DFT results

We ran r2SCAN+rVV10 on Ir2Ac4S (R-3m) and found that its total DOS at the Fermi energy calculated with SOC is 0.16 per eV per atom. We ran r²SCAN on AuPt9Rh2 (P4/mmm) and found that its Curie temp. is 500 K, its magnetic ordering temperature in the mean-field approximation is 740 K, its θCW is 526 K and its bandwidth of spin-wave excitations is 1080 meV. When Pd7Co (Fm-3m) is calculated with r²SCAN, the second-order elastic constant C11 is 236 GPa, the second-order elastic constant C12 is 154 GPa and the second-order elastic constant C44 is 88.7 GPa. We ran r²SCAN on GaCo3La3 (Cmcm) and found that its shortest Co–Co distance is 2.32 Å, its shortest Co–Ga bond length is 2.51 Å and its shortest La–Co bond length is 2.86 Å. We ran r²SCAN on CaRh2 (Fd-3m) and found that its CIELAB lightness is 86, its redness (a*) is 1, its CIE b* is 6 and its CIE 1976 a,b chroma is 6. We ran r2SCAN shifted to the HSE06 gap on K3TlSe2O8 (P-3m1) and found that its long-wavelength limit of the optical refractive index n∞ is 1.71, its electronic contribution to the dielectric constant is 2.93, its index of refraction at 589 nm is 1.74, its long-wavelength birefringence is 0.038, its birefringence at 589 nm is 0.041 and its νd is 32. When Cs4TlMn3Br12 (Im-3m) is calculated with r2SCAN+U+rVV10, the magnetic moment per atom is 0.0 μB per atom. We ran r2SCAN+rVV10 shifted to the HSE06 gap on NaH2ICl8 (C2/m) and found that its principal refractive index at 589 nm (8° from a) is 2.22, its nb(589 nm) is 2.23 and its refractive index at 589 nm nearly normal to the ab plane is 2.27. We ran r2SCAN+U on Tl3Zn2CrF9 (C2/m) and found that its electron effective mass along b is 0.59 m0, its effective mass of electrons at an angle of 6° to the normal of the ab plane is 0.76 m0 and its effective electron mass at 6° to the a direction is 4.6 m0. When Cu (P6/mmm) is calculated with r²SCAN, the real dielectric function ε1(633 nm) is -11 and the imaginary part of the relative permittivity at 633 nm is 13. When Sr4InP (P4/mmm) is calculated with r²SCAN, the volume is 38 Å3/atom. When IrGa4Al (I4/mcm) is calculated with r²SCAN, the compression modulus is 111 GPa. We ran r2SCAN+rVV10 on KGe5Br11 (C2/m) and found that its formation energy is -0.7 eV atom⁻¹. When GaIrCoMg (F-43m) is calculated with r²SCAN, the plasma frequency ωp is 4.85 eV, the root-mean-square Fermi velocity is 7.13 ×10⁵ m/s and the ρ·λ is 15.1 ×10⁻¹⁶ Ω m². We ran r²SCAN on Al4Ga2Sc3 (C2/m) (remark: metallic, and in good metals electrons carry most of the heat) and found that its Pugh ratio (K/G) is 1.30, its longitudinal elastic wave velocity (vl) is 6.80 km/s, its sound velocity vT (shear mode) is 4.19 km/s, its Debye-averaged speed of sound is 4.63 km/s, its characteristic Debye temperature Θ is 526 K and its lower limit of lattice thermal conductivity is 1.2 W m-1 K-1. We ran r2SCAN+rVV10 on ZrSnSe4 (Cmc21) and found that its shortest Se–Se distance is 2.36 Å, its shortest Sn–Se bond length is 2.62 Å and its shortest Zr–Se bond length is 2.76 Å.